{"formula": "Be1 S2 Zn1", "sg": "No. 122", "xc": "Boltzmann equation in r2SCAN", "off-diagonal fraction κ_OD/κ_L at 300 K (BTE, r2SCAN) [%]": 1.00, "max-to-min anisotropy ratio of the phonon thermal conductivity at 300 K from r²SCAN BTE calculations": 1.02, "lowest directional κ_L at 300 K (r2SCAN, phonon BTE) [W/(m·K)]": 20.95, "mean relative phonon linewidth at 300 K (BTE, r2SCAN) [%]": 0.60, "r²SCAN-calculated mean κ_ph at 300 K [W/(m·K)]": 21.16}
{"formula": "Se1 Sn1 Y2", "sg": "No. 141", "xc": "Boltzmann equation in r2SCAN", "off-diagonal fraction κ_OD/κ_L at 300 K (BTE, r2SCAN) [%]": 2.36, "mean relative phonon linewidth at 300 K (BTE, r2SCAN) [%]": 0.70}
{"formula": "ordered AlAs₀.₅P₀.₅", "sg": "No. 160", "xc": "Boltzmann equation in r2SCAN", "off-diagonal fraction κ_OD/κ_L at 300 K (BTE, r2SCAN) [%]": 0.15, "max-to-min anisotropy ratio of the phonon thermal conductivity at 300 K from r²SCAN BTE calculations": 1.39, "lowest directional κ_L at 300 K (r2SCAN, phonon BTE) [W/(m·K)]": 49.90, "mean relative phonon linewidth at 300 K (BTE, r2SCAN) [%]": 0.33, "r²SCAN-calculated mean κ_ph at 300 K [W/(m·K)]": 62.8}
{"formula": "antifluorite lithia", "xc": "Boltzmann equation in r2SCAN", "off-diagonal fraction κ_OD/κ_L at 300 K (BTE, r2SCAN) [%]": 2.80, "max-to-min anisotropy ratio of the phonon thermal conductivity at 300 K from r²SCAN BTE calculations": 1.00, "lowest directional κ_L at 300 K (r2SCAN) [W/(m·K)]": 22.4, "mean relative phonon linewidth at 300 K (BTE, r2SCAN) [%]": 2.07, "average lattice thermal conductivity at 300 K from the Boltzmann transport equation with r2SCAN [W/(m·K)]": 22.40}